DFT results

compound  space group  functional  result
AgLaMnSi2  I-4m2  DFT (r2SCAN)  field gradient Vzz (La) 3.26 ×10²¹ V/m²; field gradient's asymmetry (La) 0.00; quadrupole coupling size (La) 16.2 MHz; highest NQR line (La) 3.48 MHz; field gradient Vzz (Mn) -2.37 ×10²¹ V/m²; field gradient's asymmetry (Mn) 0.00
Ag4In2LaMg  R-3m  DFT (r2SCAN)  field gradient Vzz (La) -0.85 ×10²¹ V/m²; field gradient's asymmetry (La) 0.00; quadrupole coupling size (La) 4.23 MHz; highest NQR line (La) 0.906 MHz; field gradient Vzz (Mg) 0.44 ×10²¹ V/m²; field gradient's asymmetry (Mg) 0.00
Ca2Ga6Pd  C2/m  DFT (r2SCAN)  field gradient Vzz (Ca) 0.52 ×10²¹ V/m²; field gradient's asymmetry (Ca) 0.88; quadrupole coupling size (Ca) 0.513 MHz; highest NQR line (Ca) 0.101 MHz; field gradient Vzz (Pd) 1.70 ×10²¹ V/m²; field gradient's asymmetry (Pd) 0.34
C3O9Pb2Rb2  I2_13  DFT (r2SCAN)  field gradient Vzz (C) 2.97 ×10²¹ V/m²; field gradient's asymmetry (C) 0.05
Nb3SnV8  P3m1  DFT (r2SCAN)  field gradient Vzz (Sn) 1.12 ×10²¹ V/m²; field gradient's asymmetry (Sn) 0.00
GaMn2Pd4Sb  R-3m  DFT (r2SCAN)  field gradient Vzz (Mn) 0.94 ×10²¹ V/m²; field gradient's asymmetry (Mn) 0.00; quadrupole coupling size (Mn) 7.53 MHz; highest NQR line (Mn) 2.26 MHz; field gradient Vzz (Ga) -1.11 ×10²¹ V/m²; field gradient's asymmetry (Ga) 0.00
MnO7P2  P-1  r2SCAN+U  field gradient Vzz (Mn) -0.67 ×10²¹ V/m²; field gradient's asymmetry (Mn) 0.12; quadrupole coupling size (Mn) 5.31 MHz; highest NQR line (Mn) 1.59 MHz
KOsONBr5  P-1  r2SCAN+rVV10  field gradient Vzz (K) -0.69 ×10²¹ V/m²; field gradient's asymmetry (K) 0.60; quadrupole coupling size (K) 1.01 MHz; highest NQR line (K) 0.532 MHz; field gradient Vzz (O) 8.26 ×10²¹ V/m²; field gradient's asymmetry (O) 0.02